Computed values

Formula; Symmetry; System; Method; Remark; Result; experimental value
Be4ZnSe5; I-4m2; -; SCAN0; -; computed smallest direct gap 4.480 eV; -
MgCaPH; R-3m, No. 166; biaxially strained by +2% in the (0001) plane; TPSS; -; computed smallest direct gap 2.342 eV; -
AlIrNbLi; F-43m, No. 216; -; optB86b-vdW; doubtful: the gap is so narrow that the bands may be crossed or inverted; computed smallest direct gap 0.827 eV; -
ScNa3Cl6; R3, No. 146; -; r²SCAN0; -; computed smallest direct gap 6.937 eV; -
C7H6ClNO4S; P-1; -1.5% uniaxial strain along [001], other dimensions held; HSE12; -; computed smallest direct gap 4.002 eV; -
AuCa2O2I; R-3m, No. 166; -; r2SCAN; -; computed smallest direct gap 3.104 eV; -
C7H3F2N; P2_1/m, No. 11; external pressure of 1 GPa; DSH; -; computed smallest direct gap 6.189 eV; -
CH7Ga3O; P-1, No. 2; biaxially strained by -3.6% in the (010) plane; HSE06+D3(BJ); -; "computed smallest direct gap 3.733 eV; hole mass (harmonic mean over directions) 0.971 m_e"; -
In2MgSe2Te2; C2, No. 5; biaxially strained by -3.6% in the (001) plane; HSE06; -; "computed smallest direct gap 1.721 eV; hole mass (harmonic mean over directions) 0.278 m_e; energy relative to the unstrained cell 16.98 meV/atom; mean in-plane stress, positive in tension -2.383 GPa"; -
HfMgN2; P3m1, No. 156; -; r2SCAN; -; computed smallest direct gap 3.700 eV; -
ZrSnS4; C2/m; -; HSE06+D3(BJ); -; computed smallest direct gap 1.415 eV; -
HgCd5Se4Te2; P3m1, No. 156; -; TPSSh; -; computed smallest direct gap 0.511 eV; -
CdZnMg2O4; C2/m, No. 12; in the unit cell of Mg2ZnGeO4; mBEEF; -; computed smallest direct gap 2.957 eV; -
CdC2N2S2; C2/c, No. 15; in the unit cell of CaC2N2S2; B3LYP; -; computed smallest direct gap 3.030 eV; -
La2O3; Pnma, No. 62; -; r²SCANh; -; computed smallest direct gap 3.945 eV; La2O3 (C-form, Ia-3): optical gap = 5.6 eV (film, onset of strong absorption, UV absorption edge)
BeAs2; C2/c; at 12 GPa; optB88-vdW; -; computed smallest direct gap 0.422 eV; -
B3N2As; R32, No. 155; -2.25% (0001) biaxial strain, out-of-plane dimension fixed; HLE17; -; computed smallest direct gap 1.928 eV; -
Cd5Mg2STe6; Cm, No. 8; uniaxial strain ε = -2% along [010]; HSE06; -; computed smallest direct gap 1.706 eV; -
Be3Cd3SSe5; Cm, No. 8; -; TM; -; computed smallest direct gap 1.734 eV; -
tetragonal CHN; I4mm; at 2 GPa; M05-2X; -; computed smallest direct gap 11.40 eV; -
C10H6Se2; P-1, No. 2; -; r2SCAN; -; computed smallest direct gap 2.600 eV; -
SiC; P3m1, No. 156; -; GW (G0W0 from HSE06); -; computed smallest direct gap 3.816 eV; SiC (cubic, F-43m): smallest direct gap = 6.0 eV (300 K)
C8H6O2; P2_1/c, No. 14; -; r²SCAN+rVV10; -; computed smallest direct gap 2.904 eV; -
K4Cs2I5Br; Amm2, No. 38; -; PBEsol; -; computed smallest direct gap 3.775 eV; -